DFT results

6H-CsMnF3, neutral Mn-site vacancy (VMn) by r²SCAN+U => change of the net moment by a vacancy 3 μB
Hg4CdTe4Se (space group I-4) by r²SCAN+rVV10 => volume 33.5 Å³ per atom
Sr16InRh7Ta8O48 (space group I4/m) by r²SCANh => volume 12.5 Å³ per atom
(01-12)-oriented Ce2NiRh3 surface (space group R-3m) by DFT-r2SCAN => surface energy 1.43 J/m²
SrNi2Zn (space group Pmma) by DFT-r2SCAN => shear modulus 35 GPa, Young's modulus 88 GPa
ZrSnO3 (space group I4/m) by DFT-r2SCAN => calculated band gap 1.99 eV
Mg2AsN3 (space group Cmc21) by G0W0 with spin-orbit coupling => calculated band gap 4.66 eV
Pd2SnAs (space group P21/c) by r²SCAN+rVV10 => bulk modulus 119 GPa